compound & space group & system & theory & remark & result & observed \\
\hline
Nb$_{2}$CoOsSn$_{2}$ & I$\bar{4}$2d, tetragonal & (114) surface plane, treated as non-magnetic & PBEsol & - & surface energy 2.1 J m⁻² & - \\
WMoNi$_{2}$P$_{4}$ & P$\bar{6}$m2, hexagonal & - & r²SCAN & - & heat of formation -0.6 eV per atom & - \\
KBaCu$_{3}$O$_{6}$ & Cmcm, orthorhombic & - & r2SCAN+U & - & incompressibility 58 GPa & - \\
CaLuScO$_{4}$ & Pnma, orthorhombic & - & PBEsol, at the ground state's structure & - & Ce(III) 5d level depth below E$_{C}$ (est.) 0.58 eV & - \\
K$_{3}$Sc$_{7}$Zr$_{3}$S$_{15}$ & Cm, monoclinic & - & r²SCAN & - & average volume per atom 23 Å³ per atom & - \\
Co3Ni2Ir & Amm2 & - & r²SCAN & - & incompressibility 238 GPa & - \\
SrSeO$_{3}$ & Pnma, orthorhombic & - & r2SCAN+rVV10 & - & density 4.68 g/cm³; decomposition energy ΔE$_{d}$ (compound minus competing phases) 39 meV atom⁻¹; atomisation energy per atom 4.71 eV per atom & - \\
ZrW$_{2}$O$_{6}$ & P2$_{1}$/c, monoclinic & (11$\bar{1}$) surface plane & r²SCAN & - & surface energy 1.5 J m⁻² & - \\
SnGeTe$_{2}$ & R3m, rhombohedral & - & the RPA on the rivals' mixture (on r2SCAN's orbitals) & - & E$_{RPA}$(compound) − E$_{RPA}$(competing phases) 28 meV atom⁻¹ & - \\
pyrochlore Lu$_{2}$V$_{2}$O$_{7}$ & - & ion: Cu, by: interstitial, directions: 1 & a learned potential (on structures that it relaxed and DFT didn't) & - & ML-potential diffusion barrier for interstitial copper along the most favourable path 1.50 eV & - \\
CsCu8 & P-3m1 & (0001) surface & r2SCAN+rVV10 & - & workfunction 1.9 eV & - \\
Pb$_{4}$BiMn$_{5}$Te$_{10}$ & C2/m, monoclinic & - & r2SCAN+rVV10 & - & heat of formation -0.4 eV per atom & - \\
Hf$_{2}$Zr$_{6}$N & P$\bar{3}$m1, trigonal & (01$\bar{1}$2) surface plane & r²SCAN & - & surface energy 1.8 J m⁻² & - \\
pyrochlore Y$_{2}$Mn$_{2}$O$_{7}$ & - & - & r²SCAN & - & calculated band gap 1.8 eV & - \\
Ca$_{3}$Ta$_{2}$O$_{8}$ & P$\bar{1}$, triclinic & - & HSE06 & - & calculated smallest valence-to-conduction band separation at the same k-point 5.67 eV; density 5.86 g/cm³; decomposition energy ΔE$_{d}$ (compound minus competing phases) 22 meV atom⁻¹ & - \\
AgZn$_{3}$GaS$_{5}$ & P1, triclinic & - & r²SCAN & - & calculated band gap 2.2 eV & - \\
BaCo2Ge2 & I4/mmm & - & r²SCAN & - & heat of formation -0.3 eV per atom & - \\
Sr2Ca3V3O13 & P-1 & - & r2SCAN+rVV10 & - & average volume per atom 14 Å³ per atom & - \\
AlRhF$_{6}$ & R32, rhombohedral & - & r²SCAN & - & incompressibility 60 GPa & - \\
GdLu$_{7}$Mo$_{11}$O$_{44}$(SO$_{4}$) & P1, triclinic & - & r²SCAN & - & density 4.04 g/cm³; decomposition energy ΔE$_{d}$ (compound minus competing phases) 4 meV atom⁻¹; atomisation energy per atom 6.13 eV per atom & - \\
Na7AuSi4O12 & P1 & - & r²SCAN & - & average volume per atom 13 Å³ per atom & - \\
In$_{7}$SnCAs$_{7}$S$_{32}$ & P1, triclinic & (1$\bar{1}$1) surface plane & r2SCAN+rVV10 & may be polar & surface energy 0.5 J m⁻² & - \\
La12OCl34 & Pm & site: La5 & a calculation of Ce³⁺'s light (r2SCAN+U ΔSCF and a learned potential's force constants) & - & width per band of the emission doublet of trivalent cerium at 300 K 138 meV & - \\
Al$_{3}$SbTe$_{3}$ & P$\bar{3}$m1, trigonal & (0001) surface plane & r2SCAN+rVV10 & - & surface energy 0.1 J m⁻² & - \\
Ba$_{4}$InC$_{6}$H$_{4}$ & P$\bar{3}$m1, trigonal & - & a learned potential, on slabs that it relaxed and DFT didn't & - & weighted surface energy ⟨γ⟩ from the Wulff construction (slabs optimised with an ML potential, not with DFT) 0.69 J m⁻²; fractional contribution of the dominant facet family to the Wulff surface area, using MLFF-relaxed rather than DFT-relaxed slabs 46 %; flatness of the Wulff polyhedron based on surface slabs relaxed only with a machine-learned force field 2.11; elongation of the equilibrium crystal shape from slabs relaxed with a machine-learned potential rather than DFT 1; sphericity Ψ of the Wulff construction from slabs optimized with a machine-learned interatomic potential and not with DFT 0.85 & - \\
CaY$_{14}$HfON$_{15}$ & P4/mmm, tetragonal & - & r2SCAN+rVV10 & - & average volume per atom 14 Å³ per atom & - \\
GeSe & Pnma, orthorhombic & - & LDA & - & density 5.65 g/cm³; decomposition energy ΔE$_{d}$ (compound minus competing phases) 7 meV atom⁻¹; D(E$_{F}$) 0.01 per eV per atom & GeSe (orthorhombic, Pnma): density = 5.6 g/cm³ (298 K) \\
CsTi$_{6}$W$_{6}$N$_{15}$ & P$\bar{3}$1m, trigonal & - & r²SCAN & - & heat of formation -1.0 eV per atom & - \\
Mn$_{32}$Co$_{31}$ & Im$\bar{3}$m, cubic & H interstitial & r²SCAN & - & E$_{bind}$ (single H interstitial) 0.76 eV; volume change on inserting one H atom 1.5 Å^3; difference in total cell magnetic moment (with minus without one interstitial H atom) 0.37 μ_B; net moment loss −ΔM on addition of one H atom -0.37 μ_B & - \\
DyUO4 & I41/amd & - & r²SCAN & - & heat of formation -3.8 eV per atom & - \\
Al$_{16}$Hf$_{7}$PO$_{39}$N & P1, triclinic & - & r2SCAN0 & - & density 5.61 g/cm³; decomposition energy ΔE$_{d}$ (compound minus competing phases) 141 meV atom⁻¹ & - \\
Hg$_{4}$(HF)(OH)$_{4}$F$_{4}$ & P2$_{1}$, monoclinic & - & G0W0@r2SCAN & - & bandgap calculated with G0W0 4.07 eV & - \\